According to SevenNet-0 (machine-learned potential), InMn [P6/mmm, no. 191] (+1% strain applied along the [11-20] axis) has a lowest optical phonon at the zone centre (negative if imaginary) of 44.39 cm⁻¹. At the DFT-PBEsol level, MgGa2SnN4 [Pmm2] shows a lowest optical phonon at the zone centre (negative if imaginary) of 127.1 cm⁻¹, a mean lattice thermal conductivity at 300 K of 47.12 W/(m K) and a mean lattice thermal conductivity at 300 K with a single isotope of each element of 51.20 W/(m K). At the DFT-PBEsol level, Cu2ZnSiSe4 [I-42m] shows a lowest optical phonon at the zone centre (negative if imaginary) of 60.22 cm⁻¹. According to DFT-PBEsol, Zn2CdBe2S5 [R3m, no. 160] (at a pressure of 12 GPa) has a lowest optical phonon at the zone centre (negative if imaginary) of 29.83 cm⁻¹, a mean electronic relative permittivity of 6.115, a long-wavelength refractive index (mean over directions) of 2.473 and a birefringence (extraordinary less ordinary index) of 0.113.